formula  symmetry  system  theory  remark  result
Tl5RbCl5Br  Pmmm, no. 47  under biaxial strain of -2.4% in the (001) plane  PET-OMat-S (machine-learned potential)  -  E_strain 3.584 meV atom⁻¹; direction-averaged in-plane stress σ_ip (positive for tension) -0.691 GPa
gallium(II) sulfide (GaS)  P-6m2, no. 187  under biaxial strain of -1.5% in the (0001) plane  LDA  -  E_strain 4.820 meV atom⁻¹; direction-averaged in-plane stress σ_ip (positive for tension) -2.345 GPa
HfTiGeSi3  C2, no. 5  under biaxial strain of -2.4% in the (010) plane  PET-OMat-S (machine-learned potential)  -  E_strain 20.80 meV atom⁻¹; direction-averaged in-plane stress σ_ip (positive for tension) -9.245 GPa
W5Mo2  Fmmm  +1.2% uniaxial strain along [010]  MACE-MPA-0 (machine-learned potential)  -  E_strain 2.560 meV atom⁻¹; applied uniaxial stress (σ > 0 for tension) 4.275 GPa
cobalt chromite (CoCr2O4)  F-43m, no. 216  -2.25% (111) biaxial strain, out-of-plane dimension fixed  PET-OMat-S (machine-learned potential)  -  E_strain 14.10 meV atom⁻¹; direction-averaged in-plane stress σ_ip (positive for tension) -9.460 GPa
pre-perovskite lead titanate  -  +2% [110] uniaxial strain, lateral dimensions fixed  optB88-vdW  -  E_strain 1.893 meV atom⁻¹; applied uniaxial stress (σ > 0 for tension) 2.030 GPa
Cs2LiInCl6  P4/mmm  +3.6% uniaxial strain along [110], other dimensions held  PBEsol  -  E_strain 4.800 meV atom⁻¹; applied uniaxial stress (σ > 0 for tension) 1.569 GPa
Ti2MoCN2  P-3m1  +2.4% uniaxial strain along [1-100], other dimensions held  MACE-MPA-0 (machine-learned potential)  -  E_strain 6.855 meV atom⁻¹; applied uniaxial stress (σ > 0 for tension) 8.855 GPa
CuInW2O8  C2/c, no. 15  under biaxial strain of +1% in the (001) plane  PET-OMAD-S (machine-learned potential)  -  E_strain 1.035 meV atom⁻¹; direction-averaged in-plane stress σ_ip (positive for tension) 1.482 GPa
2H-tungsten diselenide  -  under biaxial strain of -2.4% in the (0001) plane  optB88-vdW  -  E_strain 17.40 meV atom⁻¹; direction-averaged in-plane stress σ_ip (positive for tension) -5.621 GPa
Al2AsSb  C222, no. 21  -1.5% uniaxial strain parallel to [100]  PBE  -  E_strain 1.187 meV atom⁻¹; applied uniaxial stress (σ > 0 for tension) -0.931 GPa
B2 NiMn  Pm-3m, no. 221  under biaxial strain of +1% in the (001) plane  PET-OMat-S (machine-learned potential)  -  E_strain 0.851 meV atom⁻¹; direction-averaged in-plane stress σ_ip (positive for tension) 1.124 GPa
MgZnO2  C2  +1.5% uniaxial strain along [010]  MACE-MPA-0 (machine-learned potential)  -  E_strain 0.565 meV atom⁻¹; applied uniaxial stress (σ > 0 for tension) 1.008 GPa
AlBN2  Cm  -1.6% biaxial strain in the (100) plane  PET-MAD-S 1.6 (machine-learned potential)  -  E_strain 9.164 meV atom⁻¹; direction-averaged in-plane stress σ_ip (positive for tension) -10.33 GPa
MoP  P-6m2  -2% biaxial strain in the (10-10) plane  SevenNet-l3i5 (machine-learned potential)  -  E_strain 11.71 meV atom⁻¹; direction-averaged in-plane stress σ_ip (positive for tension) -6.307 GPa
Ga4PAsSb2  Pm, no. 6  +2.4% [100] uniaxial strain, lateral dimensions fixed  SevenNet-l3i5 (machine-learned potential)  -  E_strain 3.445 meV atom⁻¹; applied uniaxial stress (σ > 0 for tension) 1.774 GPa
Mg2TiGeO6  R3, no. 146  +1% [0001] uniaxial strain, lateral dimensions fixed  MACE-MPA-0+D3(BJ) (machine-learned potential)  -  E_strain 0.835 meV atom⁻¹; applied uniaxial stress (σ > 0 for tension) 2.599 GPa
In2Ga2P3As  R3m  +1% uniaxial strain along [0001]  GFN1-xTB (tight binding)  -  E_strain 0.801 meV atom⁻¹; applied uniaxial stress (σ > 0 for tension) 1.057 GPa
Zr3Cl4F2  -  sheet, +1.5% uniaxial strain in its plane, at right angles to a shortest lattice vector, other dimensions held  SevenNet-l3i5 (machine-learned potential)  -  E_strain 1.623 meV atom⁻¹; 2D uniaxial stress σ (positive in tension) 1.125 N/m
HfNbGe4  F222, no. 22  under biaxial strain of -3% in the (001) plane  PET-MAD-S 1.6 (machine-learned potential)  -  E_strain 22.46 meV atom⁻¹; direction-averaged in-plane stress σ_ip (positive for tension) -7.734 GPa
RbAuSe  Cmcm  +0.8% biaxial strain in the (100) plane  PET-OMat-S (machine-learned potential)  doubtful: it relaxed to a cell whose proportions differ from the given one's by over 8%  E_strain 0.384 meV atom⁻¹; direction-averaged in-plane stress σ_ip (positive for tension) 0.204 GPa
WMoSi4  C2/m, no. 12  +3% shear deformation between [001] and [010]  PET-OMAD-S (machine-learned potential)  -  E_strain 6.816 meV atom⁻¹; σ_shear 5.438 GPa
B2AsSb  P-4m2, no. 115  under biaxial strain of -1% in the (001) plane  MACE-MPA-0+D3(BJ) (machine-learned potential)  -  E_strain 1.694 meV atom⁻¹; direction-averaged in-plane stress σ_ip (positive for tension) -1.776 GPa
sodium lutetium sulfide (NaLuS2)  R-3m, no. 166  +4.5% [1-100] uniaxial strain, lateral dimensions fixed  PBE  -  E_strain 15.22 meV atom⁻¹; applied uniaxial stress (σ > 0 for tension) 4.640 GPa
CsKO  F-43m, no. 216  under biaxial strain of +0.8% in the (111) plane  LDA  -  E_strain -0.018 meV atom⁻¹; direction-averaged in-plane stress σ_ip (positive for tension) 0.009 GPa
silicon clathrate VIII  -  +3.6% uniaxial strain parallel to [001]  Stillinger-Weber (force field)  -  E_strain 9.241 meV atom⁻¹; applied uniaxial stress (σ > 0 for tension) 3.583 GPa
InAlSb2  R3m, no. 160  +1.5% (0001) biaxial strain, out-of-plane dimension fixed  MACE-MPA-0 (machine-learned potential)  -  E_strain 4.757 meV atom⁻¹; direction-averaged in-plane stress σ_ip (positive for tension) 1.491 GPa
ScPb2NbO6  Amm2, no. 38  +2% (001) biaxial strain, out-of-plane dimension fixed  PBEsol  -  E_strain 8.976 meV atom⁻¹; direction-averaged in-plane stress σ_ip (positive for tension) 5.403 GPa
InGaSeTe  P-6m2, no. 187  +3.6% uniaxial strain parallel to [11-20]  PBE+D3  -  E_strain 7.113 meV atom⁻¹; applied uniaxial stress (σ > 0 for tension) 1.688 GPa
FePt3Ni2  Pmmm, no. 47  +1.5% (001) biaxial strain, out-of-plane dimension fixed  EAM (force field)  -  E_strain 8.018 meV atom⁻¹; direction-averaged in-plane stress σ_ip (positive for tension) 6.564 GPa
Cd3HgS3Se  Pm, no. 6  -1.5% uniaxial strain parallel to [001]  Stillinger-Weber (force field)  -  E_strain 1.645 meV atom⁻¹; applied uniaxial stress (σ > 0 for tension) -1.363 GPa
wurtzite aluminum nitride  -  -2.4% (0001) biaxial strain, out-of-plane dimension fixed  LDA  -  E_strain 22.34 meV atom⁻¹; direction-averaged in-plane stress σ_ip (positive for tension) -14.50 GPa